DFT results

DFT-r2SCAN gives a Na interstitial defect in YAG (Al₅Y₃O₁₂) (Ia3̄d, no. 230) a Bader charge on Na for defect charge state q = +1 of 0.83 e. DFT-r2SCAN gives a Na interstitial defect in cubic BN a Bader charge on Na for defect charge state q = +1 of 0.75 e and a Bader charge on Na for defect charge state q = 0 of 0.76 e. DFT-r2SCAN gives Na incorporated on the Pb sublattice in tetragonal perovskite TiPbO₃ a Bader charge on Na for defect charge state q = -1 of 0.90 e. DFT-r2SCAN gives a Na interstitial defect in alpha-Si₃N₄ (remark: may be far off, from a poor partition) a Bader charge on Na for defect charge state q = +1 of 0.86 e. DFT-r2SCAN predicts that Na incorporated on the Y sublattice in trigonal YOF has a Bader charge on Na for defect charge state q = 0 of 0.89 e, a Bader charge on Na for defect charge state q = -1 of 0.89 e and a Bader charge on Na for defect charge state q = -2 of 0.89 e.